Calculated properties

Calculations on Sr3LaAu4 (Im-3m) with r2SCAN yield a strontium electric field gradient (Vzz) of -0.56 ×10²¹ V/m², an EFG asymmetry parameter η at the Sr site of 0.00, a magnitude of the Sr quadrupole coupling constant of 4.11 MHz, a highest Sr NQR frequency of 0.685 MHz and a lanthanum electric field gradient (Vzz) of 0.00 ×10²¹ V/m².
With r2SCAN+rVV10, we obtain for Li4MgBr6 (Cc) a formation energy of -1.65 eV per atom.
Calculations on Sc3InSe (P21/m) with r2SCAN yield a formation energy of -0.91 eV per atom.
With r2SCAN, we obtain for Cu2CdO4 (I41/amd) an electron band mass of 1.50 m₀.
Calculations on La2Cu4Sn3Ge (P-4m2) with r2SCAN yield a real part of the dielectric function at 633 nm of -0.20 and an imaginary permittivity ε″ at 633 nm of 18.
With r2SCAN, we obtain for SrZn(SeO3)2 (P21/c) a bulk modulus divided by modulus of rigidity of 1.72, a longitudinal wave speed cL of 3.63 km/s, a sound velocity vT (shear mode) of 2.08 km/s, a mean sound speed of 2.31 km/s, a θ_Debye of 274 K and a minimum lattice thermal conductivity κ_min of 0.69 W/(m K).
Calculations on BaMnRuO6 (P312) with r2SCAN+U shifted to the HSE06 gap yield a theoretical offset of the absorption onset above the band gap of 0.03 eV, a photon energy hν at the 10 per micron onset of direct absorption of 1.36 eV, an α_dir(589 nm) of 11 per μm and an ideal solar cell efficiency for a 0.5 μm thick absorber with direct absorption only of 28.8 %.
With HSE06, we obtain for LaSe2F (Cm) a theoretical bandgap energy of 0.88 eV.
Calculations on Sr6YSc(BO3)6 (R-3) with r2SCAN yield a hole effective mass in the ab plane of 11 m₀ and a hole mass parallel to the c-axis of 6.3 m₀.
Calculations on C15H11BF2N2 (C2/c) with HSE06 yield a theoretical bandgap energy of 2.33 eV.
Calculations on TaNb4Ni4P4 (I4/m) with r2SCAN yield an optical absorption per unit volume of a small spherical particle in water between 400 and 700 nm of 12 μm²/μm³ and an optical absorption per unit volume of a small spherical particle in water between 700 and 1350 nm of 4.3 μm²/μm³.
Calculations on CaLaCrMoO6 (Pc) with r2SCAN+U yield a magnetic polarization J of 0.097 T.